DFT results

With PBEsol at r2SCAN's lattice, we obtain for the complex formed by substitutional B and H at an interstitial site in cubic C in Fd3̄m, cubic (charge 0, C1 but nearly Cs symmetry, local vibrational mode: the 3rd highest of 3) a harmonic wavenumber of 1365 cm-1. Calculations on the reaction Ta(NH)F3* + H* → Ta(NH)F2* + HF* on N-terminated ε-TaN(10-11) with harmonic transition-state theory on rev-vdW-DF2 (remark: this method missed its lab check on barriers; only an estimate, as no saddle converged; a reactant or product has no intact minimum) yield a log10 of the forward rate constant in s⁻¹ (200 °C, per site at unit coverages) of -15.6, a log10 of the forward rate constant in s⁻¹ (300 °C, per site at unit coverages) of -10.4 and a log10 of the forward rate constant in s⁻¹ (400 °C, per site at unit coverages) of -6.8.